{"formula": "KGa3", "sg": "I-4m2", "xc": "derived from our DFT code (r2SCAN) and from the RPA on formation and cohesion (on r2SCAN's orbitals)", "excess of the RPA's formation energy over the functional's [eV per atom]": 0.04}
{"formula": "Sc2Sb", "sg": "P4/nmm", "xc": "derived from VASP (r2SCAN) and from the RPA on formation and cohesion (on r2SCAN's orbitals)", "excess of the RPA's formation energy over the functional's [eV per atom]": 0.045}
{"formula": "Ta5Ge3", "sg": "I4/mcm", "xc": "derived from our DFT code (r2SCAN) and from the RPA on formation and cohesion (on r2SCAN's orbitals)", "excess of the RPA's formation energy over the functional's [eV per atom]": -0.012}
{"formula": "C15 CaNi2", "sg": "Fd-3m", "xc": "derived from VASP (r2SCAN) and from the RPA on formation and cohesion (on r2SCAN's orbitals)", "excess of the RPA's formation energy over the functional's [eV per atom]": 0.023}